Simulation summary

We ran a mean-field microkinetic model on optB88-vdW//rev-vdW-DF2 (worse than guessing on published processes) on three-step thermal ALD of W on the W(110) surface with sequential WCl$_6$, CH$_3$CH$_2$I and H$_2$ exposures (doses: 10 Pa for 2 s then 100 Pa for 10 s then 100 Pa for 10 s, with 5 s purges) (remark: this model missed its lab check; self-limited growth, with solid WC favoured) and found that its net GPC (W, 400 °C) is 0.36 atoms/nm².